[r²SCAN+rVV10] a-SiO2 slab with 4.1 surface OH per nm², tricarbonyl(cycloheptatriene)molybdenum adsorbed on a full inhibitor layer of bis(dimethylamino)dimethylsilane (bound by SiMe2(NMe2)2 + H* → SiC4H12N* + C2H7N; 2.1 per nm²), 1.45 nm² cell (remark: one patch of a glass that a learned potential made; the slab has a lower form): closest H···O contact, H of the molecule to O of the surface = 2.36 Å, height of the precursor's Mo relative to the undisturbed layer's topmost non-H atom = 1.5 Å, sum of the Bader net atomic charges over the adsorbed molecule = -0.02 e